1. Ta3Sb (space group Pm-3n): GGA-PBEsol lowest Γ-point phonon frequency excluding acoustic modes (imaginary reported as negative) 88.90 1/cm
2. Zn2Ba2AsSbF2 (space group P4mm), under uniaxial strain of -1.5% in the [100] direction, other dimensions fixed: GAM (remark: doubtful: the k-mesh, or the interpolation on it, may be too coarse) lowest Γ-point phonon frequency excluding acoustic modes (imaginary reported as negative) -33.34 1/cm
3. vanadium boride (V3B4) (space group Immm), uniaxially strained by -1% along [100]: PET-OMat-S (machine-learned potential) lowest Γ-point phonon frequency excluding acoustic modes (imaginary reported as negative) 248.1 1/cm
4. tantalum niobium germanide (TaNbGe) (space group Fmmm): GGA-PBEsol lowest Γ-point phonon frequency excluding acoustic modes (imaginary reported as negative) 86.46 1/cm
5. Mo3SSe4Te (space group Cm), -3.6% (100) biaxial strain, out-of-plane dimension fixed: rVV10 lowest Γ-point phonon frequency excluding acoustic modes (imaginary reported as negative) 85.99 1/cm
6. Pb2CdSn2S5 (space group R-3m): PET-OMat-S (machine-learned potential) lowest Γ-point phonon frequency excluding acoustic modes (imaginary reported as negative) 29.95 1/cm
7. Ta-Cu compound Ta8Cu (space group I4/mmm): PET-OMat-S (machine-learned potential) lowest Γ-point phonon frequency excluding acoustic modes (imaginary reported as negative) 73.96 1/cm
8. InGa3P3Sb (space group P3m1), on the lattice of InGa3As3Sb: PET-MAD-S 1.6 (machine-learned potential) lowest Γ-point phonon frequency excluding acoustic modes (imaginary reported as negative) 50.86 1/cm
9. AgCsAsCl6 (space group C2), uniaxially strained by +0.5% along [001]: GGA-PBEsol lowest Γ-point phonon frequency excluding acoustic modes (imaginary reported as negative) 25.98 1/cm
10. AlGa3PAs3 (space group Pmm2), biaxial ε_∥ = +0.5%, (001) plane: r2SCAN+D4 lowest Γ-point phonon frequency excluding acoustic modes (imaginary reported as negative) 77.49 1/cm, mean clamped-ion dielectric constant 10.04, static refractive index n(0) averaged over directions 3.169
11. Sc-Co-Ga compound Sc2Co3Ga (space group R-3m), uniaxially strained by -1% along [1-100]: r2SCAN meta-GGA lowest Γ-point phonon frequency excluding acoustic modes (imaginary reported as negative) 84.64 1/cm
12. Y-Os compound YOs (space group P63/mmc): r2SCAN meta-GGA lowest Γ-point phonon frequency excluding acoustic modes (imaginary reported as negative) 85.99 1/cm
13. ferruccite (NaBF4) (space group Cmcm), at 3 GPa: GGA-PBEsol lowest Γ-point phonon frequency excluding acoustic modes (imaginary reported as negative) 33.70 1/cm
14. W (space group P6/mmm): GGA-PBEsol lowest Γ-point phonon frequency excluding acoustic modes (imaginary reported as negative) -208.7 1/cm
15. L10 IrV, +1% (100) biaxial strain, out-of-plane dimension fixed: MACE-MPA-0 (machine-learned potential) lowest Γ-point phonon frequency excluding acoustic modes (imaginary reported as negative) 86.53 1/cm
16. tantalum hafnium vanadium carbide (Ta2Hf3VC3) (space group P3m1): GGA-PBEsol lowest Γ-point phonon frequency excluding acoustic modes (imaginary reported as negative) -35.73 1/cm
17. Cd3ZnSe2Te2 (space group Amm2): PET-OMAD-S (machine-learned potential) lowest Γ-point phonon frequency excluding acoustic modes (imaginary reported as negative) 29.19 1/cm
18. Ta-Ag-Pd compound Ta6AgPd3 (space group Amm2): PET-OMAD-S (machine-learned potential) lowest Γ-point phonon frequency excluding acoustic modes (imaginary reported as negative) 53.01 1/cm
19. 2-MnP4, biaxial ε_∥ = +2%, (010) plane: MACE-MPA-0+D3(BJ) (machine-learned potential) lowest Γ-point phonon frequency excluding acoustic modes (imaginary reported as negative) 98.03 1/cm
20. Mg2BC2 (space group I4/mmm): HSE06 hybrid DFT lowest Γ-point phonon frequency excluding acoustic modes (imaginary reported as negative) 229.7 1/cm
21. potassium cadmium yttrium fluoride (KCdYF6) (space group P312): GGA-PBEsol lowest Γ-point phonon frequency excluding acoustic modes (imaginary reported as negative) 58.87 1/cm, mean clamped-ion dielectric constant 2.087, static refractive index n(0) averaged over directions 1.444, birefringence n_∥ − n_⊥ relative to the optic axis -0.079
22. BiSb3P4Se4 (space group P1): rVV10 lowest Γ-point phonon frequency excluding acoustic modes (imaginary reported as negative) 26.79 1/cm
23. SnBr2I2 (space group C2/c), pressurized to 1.5 GPa: rVV10 lowest Γ-point phonon frequency excluding acoustic modes (imaginary reported as negative) 25.81 1/cm
24. SnPtS2Te2 (space group P2/m), -2.4% uniaxial strain along [100]: rVV10 (remark: doubtful: it relaxed to a cell whose proportions differ from the given one's by over 8%) lowest Γ-point phonon frequency excluding acoustic modes (imaginary reported as negative) 68.97 1/cm
25. chalcopyrite CdSnAs2 (space group I-42d), -1.5% biaxial strain in the (100) plane: GGA-PBEsol lowest Γ-point phonon frequency excluding acoustic modes (imaginary reported as negative) 36.96 1/cm
26. Zr-In-Ga compound ZrIn2Ga (space group I4/mmm): PET-MAD-S 1.6 (machine-learned potential) lowest Γ-point phonon frequency excluding acoustic modes (imaginary reported as negative) 85.96 1/cm
27. Rh-Pt-Ga compound Rh3PtGa2 (space group P2/m), biaxial ε_∥ = +3%, (001) plane: r2SCAN meta-GGA lowest Γ-point phonon frequency excluding acoustic modes (imaginary reported as negative) 61.47 1/cm
28. half-Heusler HfIrBi (space group F-43m): N12 lowest Γ-point phonon frequency excluding acoustic modes (imaginary reported as negative) 143.5 1/cm
29. Pd-Pt-Ag compound Pd4PtAg4 (space group I4/mmm): r2SCAN meta-GGA lowest Γ-point phonon frequency excluding acoustic modes (imaginary reported as negative) 100.9 1/cm
30. Cs2CaMgAs2 (space group P-4m2): PET-MAD-S 1.6 (machine-learned potential) lowest Γ-point phonon frequency excluding acoustic modes (imaginary reported as negative) 53.21 1/cm, lattice thermal conductivity at 300 K, averaged over x, y and z 1.287 W/mK, lattice thermal conductivity perpendicular to the c axis at 300 K 1.534 W/mK, κ_L,c(300 K) 0.794 W/mK, isotropic average of the lattice thermal conductivity tensor at 300 K in the absence of isotopic disorder 1.296 W/mK
31. Cd5S2Se3 (space group R3m), biaxial ε_∥ = +1%, (0001) plane: PET-OMat-S (machine-learned potential) lowest Γ-point phonon frequency excluding acoustic modes (imaginary reported as negative) 25.83 1/cm
32. LaRhH6 (space group R-3m): r2SCAN meta-GGA lowest Γ-point phonon frequency excluding acoustic modes (imaginary reported as negative) 78.67 1/cm